{"compound": "NaLiS", "space_group": "P4/nmm", "system": "temperature: 300", "method": "Boltzmann equation in PET-MAD (on a structure that the potential relaxed and DFT didn't)", "thermal-conductivity-weighted median phonon mean free path at 300 K from the BTE with a machine-learning interatomic potential [nm]": 8.6}
{"compound": "LiAlC", "space_group": "F-43m", "system": "temperature: 300", "method": "Boltzmann equation in PET-MAD (on a structure that the potential relaxed and DFT didn't)", "thermal-conductivity-weighted median phonon mean free path at 300 K from the BTE with a machine-learning interatomic potential [nm]": 123.1}
{"compound": "KNaS", "space_group": "P4/nmm", "system": "temperature: 300", "method": "Boltzmann equation in PET-MAD (on a structure that the potential relaxed and DFT didn't)", "thermal-conductivity-weighted median phonon mean free path at 300 K from the BTE with a machine-learning interatomic potential [nm]": 10.1}